Simulation summary

Within optB88-vdW, Rb2CaThO4 [P2/m] is found to have a mean electron mass of 0.61 m_e. rhombohedral Ge4SnSSe4 [R3m] was studied in r²SCAN (remark: doubtful: it relaxed to a cell whose proportions differ from the given one's by over 8%), where its mean electron mass equals 0.24 m_e.